Calculations on BaTiO3 in the perovskite structure with 1 Na and 1 F substituting for Ba and O, respectively, per 8 f.u. (lowest-energy config. found, stress = 0, SG P1, pseudocubic a ≤ b ≤ c) with r2SCAN+rVV10 (remark: not checked against measurements; functionals give different space groups; includes local shifts around the defects) yield a mean polar displacement of Ti along a of 0.008 Å, a mean polar displacement of Ti along b of 0.116 Å and a mean polar displacement of Ti along c of 0.116 Å.
Calculations on perovskite SrTiO3 with 2 Ba for Sr and 2 Zr for Ti in 8 formula units (one quasi-random cell, stress-free, space group Cc, pseudocubic axes a ≤ b ≤ c) with PBEsol (remark: not checked against measurements; omits the quantum motion that keeps real SrTiO3 non-polar; includes local shifts around the defects) yield a mean polar displacement of Ti along a of 0.069 Å, a mean polar displacement of Ti along b of 0.069 Å and a mean polar displacement of Ti along c of 0.142 Å.